At the r²SCAN+SOC level, Cu2LaNi3 (P6/mmm) (+1.2% biaxial strain in the (0001) plane) shows a density of states within about 0.2 eV of the Fermi level of 0.552 states/eV per atom, an energy relative to the unstrained cell of 3.065 meV/atom and a mean in-plane stress, positive in tension of 2.819 GPa. At the optB88-vdW level, Mo3Se7TaTe (P3m1) shows a formation energy of -0.63 eV/atom. At the LDA (VWN) level, Ru2TaW2 (I4/mmm) shows a density of states within about 0.2 eV of the Fermi level of 1.114 states/eV per atom. According to HISS, CdPb2SnTe4 (R3m) (+2% uniaxial strain along [0001], other dimensions held) has a calculated band gap of 0.78 eV. According to HSE06, Ca2O6PtRu (C2/m) has a net magnetic moment of 0.20 μB/atom. At the HSE06 level, Ti2PtSi2 (Immm) (remark: without LO-TO splitting) shows a highest zone-center phonon frequency of 530 cm-1. At the TPSSh level, Cd6SeTe5 (Cm) (+2.25% biaxial strain in the (010) plane, other dimensions held) shows a calculated smallest direct gap of 1.095 eV. At the PBEsol level, Mn3V (Pm-3m) shows a density of states within about 0.2 eV of the Fermi level of 1.474 states/eV per atom and a mean Fermi velocity of 3.637 10⁵ m/s. According to r2SCAN, zinc metagermanate (Amm2) (+2% uniaxial strain along [010]) has a lattice constant a of 3.006 Å, a lattice constant b of 5.692 Å, a lattice constant c of 8.378 Å, a density of 4.310 g/cm³, a mean distance to the nearest neighbour of 1.808 Å and a shortest distance from Zn to its first shell of neighbours of 2.025 Å. At the PET-OMat-S (machine-learned potential) level, Co4Ni (I4/m) shows a shear modulus (Hill average) of 94.83 GPa, a Young's modulus (Hill average) of 239.6 GPa, an elastic constant C11 of 274.7 GPa, an elastic constant C12 of 104.3 GPa, an elastic constant C13 of 130.3 GPa and an elastic constant C33 of 240.1 GPa. At the MACE-MPA-0 (machine-learned potential) level, ordered Na1.5Li0.5Se (P-4m2) (remark: without LO-TO splitting) shows a highest zone-center phonon frequency of 257 cm-1. According to PET-OMat-S (machine-learned potential), AgAl4Si (R-3m) has a volume of 18.5 Å³/atom.